At the r2SCAN meta-GGA level, W on In's site in InAl7N8 (space group Cm) (an ordered alloy) shows a shortest W–N bond length, q = +3 of 1.87 Å, a Δr(W) from the lattice site, q = +3 of 0.05 Å, a shortest W–N bond length, q = +2 of 1.91 Å, a Δr(W) from the lattice site, q = +2 of 0.07 Å, a shortest W–N bond length, q = +1 of 1.98 Å and a Δr(W) from the lattice site, q = +1 of 0.14 Å.
According to HSE06 hybrid DFT, a tungsten dopant on a tantalum site (W$_{\mathrm{Ta}}$) in orthorhombic Ta$_3$N$_5$ (8f site, 6-fold N coordination, ⟨d⟩ = 2.09 Å) has a shortest W–N bond length, q = +1 of 1.82 Å, a Δr(W) from the lattice site, q = +1 of 0.08 Å, a shortest W–N bond length, q = 0 of 1.84 Å and a Δr(W) from the lattice site, q = 0 of 0.06 Å.
At the DD-RSH-CAM level, interstitial W in YAl3N4 (space group Cm) (an ordered alloy) (remark: this charge state isn't settled) shows a shortest W–N bond length, q = +4 of 1.86 Å, a shortest W–N bond length, q = 0 of 1.81 Å and a shortest W–N bond length, q = -1 of 1.86 Å.
At the r2SCAN meta-GGA level, interstitial tungsten (W$_{\mathrm{i}}$) in GaN (remark: this charge state isn't settled) shows a shortest W–N bond length, q = +3 of 2.06 Å.